Calculated properties

cubic Si (#227), manganese replacing silicon at the Frank partial dislocation bordering an inserted extra plane, Burgers vector 1/3⟨111⟩, line along ⟨110⟩, fault plane (111), core structure: 5/7 ring, with every atom fourfold, one defect per 15.4 Å of line by r²SCAN → nearest-neighbor distance of Mn at the dislocation core, charge state 0 2.44 angstrom, net atomic charge of Mn at the dislocation core from Löwdin population analysis, charge state 0 0.96 e, Hirshfeld magnetic moment of Mn at the dislocation core in charge state 0 4.08 Bohr magnetons, distance r from the core center, most stable site, charge state 0 1.9 angstrom, percentage excess in Voronoi volume, in the pristine core, at its preferred site in charge state 0 5.0 %
cubic Ge (#227), Mn_Ge at the perfect screw dislocation, Burgers vector 1/2⟨110⟩, line along ⟨110⟩, core structure: glide set, reconstructed with a double period, one defect per 16.1 Å of line by r²SCAN → shortest interatomic distance from Mn in the bulk crystal (charge state -2) 2.44 angstrom, Löwdin charge of Mn in the bulk, charge state -2 1.01 e, Hirshfeld μ(Mn), bulk site, charge state -2 4.19 Bohr magnetons